Computed values

| compound | space group | system | functional | remark | result |
|---|---|---|---|---|---|
| orthorhombic NiTi | #71 | - | vdW-DF2 | - | electronic density of states near the Fermi level (within about 0.4 eV) 1.167 states/eV per atom |
| Sn3TeSe8 | - | Bi substituting for Se (next to 3 Sn) in a sheet, 1 in 24 | HSE | doubtful | workfunction 5.93 eV |